Relaxed structures from a DFT study of an α-In2Se3-type monolayer of In2SSe2 (S-In-Se-In-Se from the bottom)

They can include metastable forms, forms that only their symmetry keeps from distorting, and reference structures, such as a clean host or a free molecule. Many lattices were held, and may come from another functional.

A free-standing sheet (2 In, 1 S and 2 Se atoms), relaxed in r2SCAN+rVV10 with the lattice free:
5
Lattice="3.4397 -1.9859 0 3.4397 1.9859 0 0 0 21" pbc="T T F"
S 0 0 7.178
In 2.293 0 8.268
Se 2.293 0 10.777
In 4.586 0 12.481
Se 0 0 13.82

A free-standing sheet (2 In, 1 S and 2 Se atoms), relaxed in r2SCAN+rVV10:
5
Lattice="3.4397 -1.9859 0 3.4397 1.9859 0 0 0 21" pbc="T T F"
S 5.504 0 7.46
In 0.917 0 8.599
Se 3.21 0 10.465
In 5.504 0 12.326
Se 0.917 0 13.65

A free-standing sheet (2 In, 1 S and 2 Se atoms), relaxed in r2SCAN+rVV10:
5
Lattice="3.4397 -1.9859 0 3.4397 1.9859 0 0 0 21" pbc="T T F"
S 0.004 0.001 7.185
In 2.298 0.001 8.275
Se 2.291 -0.001 10.785
In 4.583 -0.001 12.488
Se 6.876 0 13.827

A free-standing sheet (2 In, 1 S and 2 Se atoms), relaxed in r2SCAN+rVV10:
5
Lattice="3.4397 -1.9859 0 3.4397 1.9859 0 0 0 21" pbc="T T F"
S 5.044 0.786 7.182
In 3.897 -1.201 8.343
Se 2.751 0.789 10.052
In 2.753 0.806 12.555
Se 5.047 0.805 13.831

A free-standing sheet (2 In, 1 S and 2 Se atoms), relaxed in r2SCAN+rVV10:
5
Lattice="3.4397 -1.9859 0 3.4397 1.9859 0 0 0 21" pbc="T T F"
S 5.609 0 7.412
In 1.001 0 8.542
Se 2.845 0 10.476
In 5.614 0 12.371
Se 0.983 0 13.699

A free-standing sheet (2 In, 1 S and 2 Se atoms), relaxed in r2SCAN+rVV10:
5
Lattice="3.4397 -1.9859 0 3.4397 1.9859 0 0 0 21" pbc="T T F"
S 2.752 0 7.18
In 5.045 0 8.269
Se 5.045 0 10.779
In 2.752 0 12.482
Se 0.459 0 13.82

A free-standing sheet (2 In, 1 S and 2 Se atoms), relaxed in r2SCAN+rVV10 with the lattice free:
5
Lattice="3.3778 -1.9502 0 3.3778 1.9502 0 0 0 21" pbc="T T F"
S 5.405 0 7.41
In 0.901 0 8.585
Se 3.153 0 10.466
In 5.405 0 12.339
Se 0.901 0 13.699

A free-standing sheet (2 In, 1 S and 2 Se atoms), relaxed in r2SCAN+rVV10 with the lattice free:
5
Lattice="3.4316 -1.9921 0 3.3862 1.9136 0 0 0 21" pbc="T T F"
S 5.509 -0.119 7.38
In 0.953 -0.121 8.543
Se 2.866 0.14 10.468
In 5.581 -0.047 12.382
Se 0.999 -0.035 13.728

A free-standing sheet (2 In, 1 S and 2 Se atoms), relaxed in r2SCAN+rVV10 with the lattice free:
5
Lattice="3.4172 -1.9469 0 3.4172 1.9469 0 0 0 21" pbc="T T F"
S 5.54 0 7.383
In 0.956 0 8.544
Se 2.842 0 10.465
In 5.608 0 12.38
Se 1.001 0 13.729

A free-standing sheet (2 In, 1 S and 2 Se atoms), relaxed in r2SCAN+rVV10 with the lattice free:
5
Lattice="3.4418 -1.9871 0 3.4418 1.9871 0 0 0 21" pbc="T T F"
S 2.753 0 7.182
In 5.048 0 8.269
Se 5.048 0 10.779
In 2.753 0 12.481
Se 0.459 0 13.818

A free-standing sheet (2 In, 1 S and 2 Se atoms), relaxed in r2SCAN+rVV10 with the lattice free:
5
Lattice="3.4377 -1.9847 0 3.4377 1.9847 0 0 0 21" pbc="T T F"
S 5.042 0.794 7.282
In 3.896 -1.191 8.444
Se 2.75 0.794 10.154
In 2.75 0.794 12.657
Se 5.042 0.794 13.933

A free-standing sheet (2 In, 1 S and 2 Se atoms), relaxed in r2SCAN+rVV10 while held at one point of the path of reversal:
5
Lattice="3.4397 -1.9859 0 3.4397 1.9859 0 0 0 21" pbc="T T F"
S 5.504 0 7.46
In 0.917 0 8.599
Se 3.21 0 10.466
In 5.504 0 12.325
Se 0.917 0 13.65

A free-standing sheet (2 In, 1 S and 2 Se atoms), relaxed in r2SCAN+rVV10 while held at one point of the path of reversal:
5
Lattice="3.4397 -1.9859 0 3.4397 1.9859 0 0 0 21" pbc="T T F"
S 5.585 0.008 7.364
In 0.979 0.001 8.495
Se 2.848 0.032 10.419
In 5.635 -0.016 12.321
Se 1.004 -0.025 13.648

A free-standing sheet (2 In, 1 S and 2 Se atoms), relaxed in r2SCAN+rVV10 while held at one point of the path of reversal:
5
Lattice="3.4397 -1.9859 0 3.4397 1.9859 0 0 0 21" pbc="T T F"
S 5.498 -0.117 7.362
In 0.937 -0.109 8.493
Se 3.35 0.336 10.429
In 5.415 -0.074 12.322
Se 0.852 -0.037 13.649

A free-standing sheet (2 In, 1 S and 2 Se atoms), relaxed in r2SCAN with the lattice free:
5
Lattice="3.4576 -1.9963 0 3.4576 1.9963 0 0 0 21" pbc="T T F"
S 0 0 7.252
In 2.305 0 8.332
Se 2.305 0 10.845
In 4.61 0 12.55
Se 0 0 13.88

A free-standing sheet (2 In, 1 S and 2 Se atoms), relaxed in r2SCAN:
5
Lattice="3.4576 -1.9963 0 3.4576 1.9963 0 0 0 21" pbc="T T F"
S 5.532 0 7.465
In 0.922 0 8.594
Se 3.227 0 10.465
In 5.532 0 12.33
Se 0.922 0 13.646

A free-standing sheet (2 In, 1 S and 2 Se atoms), relaxed in r2SCAN:
5
Lattice="3.4576 -1.9963 0 3.4576 1.9963 0 0 0 21" pbc="T T F"
S 0.001 0 7.192
In 2.306 0 8.272
Se 2.305 0 10.786
In 4.61 0 12.49
Se 3.457 -1.996 13.82

A free-standing sheet (2 In, 1 S and 2 Se atoms), relaxed in r2SCAN:
5
Lattice="3.4576 -1.9963 0 3.4576 1.9963 0 0 0 21" pbc="T T F"
S 5.068 0.791 7.188
In 3.915 -1.206 8.341
Se 2.764 0.794 10.051
In 2.77 0.809 12.559
Se 5.075 0.808 13.824

A free-standing sheet (2 In, 1 S and 2 Se atoms), relaxed in r2SCAN:
5
Lattice="3.4576 -1.9963 0 3.4576 1.9963 0 0 0 21" pbc="T T F"
S 5.681 0 7.403
In 1.045 0 8.52
Se 2.824 0 10.489
In 5.623 0 12.384
Se 0.963 0 13.704

A free-standing sheet (2 In, 1 S and 2 Se atoms), relaxed in r2SCAN:
5
Lattice="3.4576 -1.9963 0 3.4576 1.9963 0 0 0 21" pbc="T T F"
S 2.766 0 7.187
In 5.071 0 8.266
Se 5.071 0 10.78
In 2.766 0 12.484
Se 0.461 0 13.813

A free-standing sheet (2 In, 1 S and 2 Se atoms), relaxed in r2SCAN with the lattice free:
5
Lattice="3.3926 -1.9587 0 3.3926 1.9587 0 0 0 21" pbc="T T F"
S 5.428 0 7.413
In 0.905 0 8.58
Se 3.166 0 10.466
In 5.428 0 12.344
Se 0.905 0 13.697

A free-standing sheet (2 In, 1 S and 2 Se atoms), relaxed in r2SCAN with the lattice free:
5
Lattice="3.455 -2.0061 0 3.4031 1.9166 0 0 0 21" pbc="T T F"
S 5.541 -0.132 7.379
In 0.959 -0.134 8.533
Se 2.86 0.153 10.466
In 5.628 -0.055 12.392
Se 1.015 -0.041 13.73

A free-standing sheet (2 In, 1 S and 2 Se atoms), relaxed in r2SCAN with the lattice free:
5
Lattice="3.4368 -1.956 0 3.4368 1.956 0 0 0 21" pbc="T T F"
S 5.592 0 7.38
In 0.979 0 8.53
Se 2.83 0 10.469
In 5.638 0 12.39
Se 0.999 0 13.731

A free-standing sheet (2 In, 1 S and 2 Se atoms), relaxed in r2SCAN with the lattice free:
5
Lattice="3.4597 -1.9975 0 3.4597 1.9975 0 0 0 21" pbc="T T F"
S 2.768 0 7.189
In 5.074 0 8.266
Se 5.074 0 10.78
In 2.768 0 12.483
Se 0.461 0 13.812

A free-standing sheet (2 In, 1 S and 2 Se atoms), relaxed in r2SCAN with the lattice free:
5
Lattice="3.4556 -1.9951 0 3.4556 1.9951 0 0 0 21" pbc="T T F"
S 5.068 0.798 7.288
In 3.916 -1.197 8.442
Se 2.765 0.798 10.153
In 2.765 0.798 12.66
Se 5.068 0.798 13.927

A free-standing sheet (2 In, 1 S and 2 Se atoms), relaxed in r2SCAN while held at one point of the path of reversal:
5
Lattice="3.4576 -1.9963 0 3.4576 1.9963 0 0 0 21" pbc="T T F"
S 5.532 0 7.465
In 0.922 0 8.594
Se 3.227 0 10.466
In 5.532 0 12.33
Se 0.922 0 13.646

A free-standing sheet (2 In, 1 S and 2 Se atoms), relaxed in r2SCAN while held at one point of the path of reversal:
5
Lattice="3.4576 -1.9963 0 3.4576 1.9963 0 0 0 21" pbc="T T F"
S 5.628 0.017 7.36
In 0.996 0.005 8.481
Se 2.836 0.049 10.421
In 5.667 -0.028 12.332
Se 1.008 -0.044 13.651

A free-standing sheet (2 In, 1 S and 2 Se atoms), relaxed in PBEsol with the lattice free:
5
Lattice="3.4318 -1.9814 0 3.4318 1.9814 0 0 0 21" pbc="T T F"
S 0 0 7.243
In 2.288 0 8.342
Se 2.288 0 10.857
In 4.576 0 12.536
Se 0 0 13.881

A free-standing sheet (2 In, 1 S and 2 Se atoms), relaxed in PBEsol:
5
Lattice="3.4318 -1.9814 0 3.4318 1.9814 0 0 0 21" pbc="T T F"
S 5.491 0 7.471
In 0.915 0 8.613
Se 3.203 0 10.464
In 5.491 0 12.31
Se 0.915 0 13.641

A free-standing sheet (2 In, 1 S and 2 Se atoms), relaxed in PBEsol:
5
Lattice="3.4318 -1.9814 0 3.4318 1.9814 0 0 0 21" pbc="T T F"
S 0.007 0.001 7.187
In 2.296 0.001 8.286
Se 2.285 -0.001 10.802
In 4.57 -0.001 12.48
Se 6.857 0 13.825

A free-standing sheet (2 In, 1 S and 2 Se atoms), relaxed in PBEsol:
5
Lattice="3.4318 -1.9814 0 3.4318 1.9814 0 0 0 21" pbc="T T F"
S 5.032 0.785 7.184
In 3.888 -1.197 8.351
Se 2.744 0.788 10.035
In 2.747 0.803 12.544
Se 5.036 0.802 13.828

A free-standing sheet (2 In, 1 S and 2 Se atoms), relaxed in PBEsol:
5
Lattice="3.4318 -1.9814 0 3.4318 1.9814 0 0 0 21" pbc="T T F"
S 5.578 0 7.428
In 0.979 0 8.563
Se 2.858 0 10.472
In 5.609 0 12.352
Se 0.991 0 13.685

A free-standing sheet (2 In, 1 S and 2 Se atoms), relaxed in PBEsol:
5
Lattice="3.4318 -1.9814 0 3.4318 1.9814 0 0 0 21" pbc="T T F"
S 2.745 0 7.182
In 5.033 0 8.279
Se 5.033 0 10.796
In 2.745 0 12.473
Se 0.458 0 13.818

A free-standing sheet (2 In, 1 S and 2 Se atoms), relaxed in PBEsol with the lattice free:
5
Lattice="3.3674 -1.9442 0 3.3674 1.9442 0 0 0 21" pbc="T T F"
S 5.388 0 7.415
In 0.898 0 8.598
Se 3.143 0 10.466
In 5.388 0 12.326
Se 0.898 0 13.695

A free-standing sheet (2 In, 1 S and 2 Se atoms), relaxed in PBEsol with the lattice free:
5
Lattice="3.4164 -1.9882 0 3.3717 1.9088 0 0 0 21" pbc="T T F"
S 5.486 -0.12 7.388
In 0.952 -0.12 8.558
Se 2.875 0.141 10.47
In 5.54 -0.049 12.364
Se 0.986 -0.037 13.72

A free-standing sheet (2 In, 1 S and 2 Se atoms), relaxed in PBEsol with the lattice free:
5
Lattice="3.4053 -1.9405 0 3.4053 1.9405 0 0 0 21" pbc="T T F"
S 5.511 0 7.393
In 0.943 0 8.562
Se 2.851 0 10.462
In 5.587 0 12.363
Se 1 0 13.721

A free-standing sheet (2 In, 1 S and 2 Se atoms), relaxed in PBEsol with the lattice free:
5
Lattice="3.4348 -1.9831 0 3.4348 1.9831 0 0 0 21" pbc="T T F"
S 2.748 0 7.185
In 5.038 0 8.28
Se 5.038 0 10.797
In 2.748 0 12.473
Se 0.458 0 13.816

A free-standing sheet (2 In, 1 S and 2 Se atoms), relaxed in PBEsol with the lattice free:
5
Lattice="3.4305 -1.9806 0 3.4305 1.9806 0 0 0 21" pbc="T T F"
S 5.031 0.792 7.284
In 3.888 -1.188 8.452
Se 2.744 0.792 10.137
In 2.744 0.792 12.646
Se 5.031 0.792 13.931

A free-standing sheet (2 In, 1 S and 2 Se atoms), relaxed in PBEsol while held at one point of the path of reversal:
5
Lattice="3.4318 -1.9814 0 3.4318 1.9814 0 0 0 21" pbc="T T F"
S 5.491 0 7.471
In 0.915 0 8.613
Se 3.203 0 10.467
In 5.491 0 12.309
Se 0.915 0 13.641

A free-standing sheet (2 In, 1 S and 2 Se atoms), relaxed in PBEsol while held at one point of the path of reversal:
5
Lattice="3.4318 -1.9814 0 3.4318 1.9814 0 0 0 21" pbc="T T F"
S 5.565 -0.015 7.377
In 0.97 -0.038 8.514
Se 2.867 0.082 10.416
In 5.614 -0.006 12.302
Se 0.999 -0.023 13.633

A free-standing sheet (2 In, 1 S and 2 Se atoms), relaxed in PBEsol while held at one point of the path of reversal:
5
Lattice="3.4318 -1.9814 0 3.4318 1.9814 0 0 0 21" pbc="T T F"
S 5.564 0.002 7.379
In 0.966 -0.002 8.514
Se 2.858 0.016 10.416
In 5.622 -0.006 12.301
Se 1.005 -0.009 13.634

A free-standing sheet (2 In, 1 S and 2 Se atoms), relaxed in PBEsol while held at one point of the path of reversal:
5
Lattice="3.4318 -1.9814 0 3.4318 1.9814 0 0 0 21" pbc="T T F"
S 5.494 -0.104 7.377
In 0.947 -0.097 8.513
Se 3.314 0.328 10.425
In 5.405 -0.079 12.302
Se 0.855 -0.048 13.635

A free-standing sheet (2 In, 1 S and 2 Se atoms), relaxed in LDA with the lattice free:
5
Lattice="3.399 -1.9624 0 3.399 1.9624 0 0 0 21" pbc="T T F"
S 0 0 7.263
In 2.266 0 8.357
Se 2.266 0 10.856
In 4.532 0 12.522
Se 0 0 13.862

A free-standing sheet (2 In, 1 S and 2 Se atoms), relaxed in LDA:
5
Lattice="3.399 -1.9624 0 3.399 1.9624 0 0 0 21" pbc="T T F"
S 5.438 0 7.49
In 0.906 0 8.629
Se 3.172 0 10.465
In 5.438 0 12.295
Se 0.906 0 13.621

A free-standing sheet (2 In, 1 S and 2 Se atoms), relaxed in LDA:
5
Lattice="3.399 -1.9624 0 3.399 1.9624 0 0 0 21" pbc="T T F"
S 0.001 0 7.207
In 2.267 0 8.301
Se 2.266 -0.001 10.8
In 4.532 0 12.465
Se 3.398 -1.962 13.806

A free-standing sheet (2 In, 1 S and 2 Se atoms), relaxed in LDA:
5
Lattice="3.399 -1.9624 0 3.399 1.9624 0 0 0 21" pbc="T T F"
S 4.985 0.781 7.204
In 3.852 -1.182 8.368
Se 2.719 0.782 10.04
In 2.72 0.791 12.531
Se 4.986 0.791 13.808

A free-standing sheet (2 In, 1 S and 2 Se atoms), relaxed in LDA:
5
Lattice="3.399 -1.9624 0 3.399 1.9624 0 0 0 21" pbc="T T F"
S 5.514 0 7.453
In 0.962 0 8.586
Se 2.851 0 10.47
In 5.553 0 12.332
Se 0.983 0 13.659

A free-standing sheet (2 In, 1 S and 2 Se atoms), relaxed in LDA:
5
Lattice="3.399 -1.9624 0 3.399 1.9624 0 0 0 21" pbc="T T F"
S 2.719 0 7.202
In 4.985 0 8.294
Se 4.985 0 10.794
In 2.719 0 12.459
Se 0.453 0 13.799

A free-standing sheet (2 In, 1 S and 2 Se atoms), relaxed in LDA with the lattice free:
5
Lattice="3.3393 -1.9279 0 3.3393 1.9279 0 0 0 21" pbc="T T F"
S 5.343 0 7.437
In 0.89 0 8.614
Se 3.117 0 10.466
In 5.343 0 12.31
Se 0.89 0 13.672

A free-standing sheet (2 In, 1 S and 2 Se atoms), relaxed in LDA with the lattice free:
5
Lattice="3.3832 -1.9667 0 3.3429 1.8965 0 0 0 21" pbc="T T F"
S 5.435 -0.106 7.414
In 0.942 -0.106 8.58
Se 2.864 0.129 10.47
In 5.483 -0.045 12.343
Se 0.972 -0.035 13.693

A free-standing sheet (2 In, 1 S and 2 Se atoms), relaxed in LDA with the lattice free:
5
Lattice="3.3404 -1.8969 0 3.3824 1.9681 0 0 0 21" pbc="T T F"
S 5.432 0.11 7.414
In 0.943 0.111 8.579
Se 2.867 -0.137 10.47
In 5.475 0.047 12.343
Se 0.969 0.036 13.693

A free-standing sheet (2 In, 1 S and 2 Se atoms), relaxed in LDA with the lattice free:
5
Lattice="3.3731 -1.9245 0 3.3731 1.9245 0 0 0 21" pbc="T T F"
S 5.454 0 7.418
In 0.931 0 8.583
Se 2.843 0 10.462
In 5.527 0 12.343
Se 0.986 0 13.694

A free-standing sheet (2 In, 1 S and 2 Se atoms), relaxed in LDA with the lattice free:
5
Lattice="3.4022 -1.9643 0 3.4022 1.9643 0 0 0 21" pbc="T T F"
S 2.722 0 7.205
In 4.99 0 8.295
Se 4.99 0 10.794
In 2.722 0 12.458
Se 0.454 0 13.796

A free-standing sheet (2 In, 1 S and 2 Se atoms), relaxed in LDA with the lattice free:
5
Lattice="3.3984 -1.962 0 3.3984 1.962 0 0 0 21" pbc="T T F"
S 4.984 0.785 7.304
In 3.851 -1.177 8.468
Se 2.719 0.785 10.14
In 2.719 0.785 12.631
Se 4.984 0.785 13.909

A free-standing sheet (2 In, 1 S and 2 Se atoms), relaxed in LDA while held at one point of the path of reversal:
5
Lattice="3.399 -1.9624 0 3.399 1.9624 0 0 0 21" pbc="T T F"
S 5.438 0 7.489
In 0.906 0 8.628
Se 3.172 0 10.467
In 5.438 0 12.294
Se 0.906 0 13.621

A free-standing sheet (2 In, 1 S and 2 Se atoms), relaxed in LDA while held at one point of the path of reversal:
5
Lattice="3.399 -1.9624 0 3.399 1.9624 0 0 0 21" pbc="T T F"
S 5.506 -0.018 7.402
In 0.957 -0.039 8.537
Se 2.86 0.081 10.416
In 5.553 -0.005 12.282
Se 0.986 -0.02 13.608

A free-standing sheet (2 In, 1 S and 2 Se atoms), relaxed in LDA while held at one point of the path of reversal:
5
Lattice="3.399 -1.9624 0 3.399 1.9624 0 0 0 21" pbc="T T F"
S 5.506 0 7.403
In 0.953 -0.004 8.537
Se 2.85 0.016 10.416
In 5.562 -0.004 12.282
Se 0.992 -0.007 13.609

A free-standing sheet (2 In, 1 S and 2 Se atoms), relaxed in LDA while held at one point of the path of reversal:
5
Lattice="3.399 -1.9624 0 3.399 1.9624 0 0 0 21" pbc="T T F"
S 5.447 -0.09 7.402
In 0.942 -0.086 8.537
Se 3.266 0.308 10.422
In 5.358 -0.079 12.283
Se 0.85 -0.052 13.61

A free-standing sheet (2 In, 1 S and 2 Se atoms), loosely relaxed in r2SCAN+rVV10:
5
Lattice="3.4397 -1.9859 0 3.4397 1.9859 0 0 0 21" pbc="T T F"
S 5.627 -0.094 7.36
In 1.011 -0.064 8.499
Se 3.684 0.145 10.411
In 5.603 -0.125 12.318
Se 1.009 -0.086 13.64

A free-standing sheet (6 In, 3 S and 6 Se atoms), loosely relaxed in r2SCAN+rVV10:
15
Lattice="10.3191 -5.9577 0 3.4397 1.9859 0 0 0 21" pbc="T T F"
S 12.363 -4.098 7.345
S 8.985 -2.059 7.351
S 5.394 -0.14 7.39
In 7.827 -4.11 8.473
In 4.304 -2.15 8.469
In 0.875 -0.121 8.548
Se 9.721 -3.886 10.389
Se 6.658 -1.64 10.439
Se 2.879 0.161 10.422
In 12.448 -4.012 12.312
In 8.74 -2.156 12.297
In 5.676 0.031 12.363
Se 7.63 -4.15 13.597
Se 4.517 -1.99 13.656
Se 0.944 -0.054 13.651
